Task: estimate the TASK on r2SCAN+rVV10 geometries result for W-doped 2H-MoS2 (P63/mmc) with 4.17% of Mo sites substituted (7.7×10²⁰ cm⁻³) (layered bulk, periodic dopants (q = 0), undoped r2SCAN+rVV10 cell, w/o SOC) (remark: not checked against measurements).
Answer: energy of the conduction valley at K relative to the valley between Γ and K (undoped host) -0.072 eV and change on doping in the energy of the conduction valley at K relative to the valley between Γ and K -0.008 eV